{"formula": "PtCu3", "sg": "Pm-3m", "xc": "DFT-LDA", "DOS within ~0.2 eV of E_F [states/eV per atom]": 0.464, "mean Fermi speed [10⁵ m/s]": 5.152}
{"formula": "NaAgCl2", "sg": "P4/mmm", "xc": "PBE+D3(BJ)", "calculated E_g [eV]": 1.2}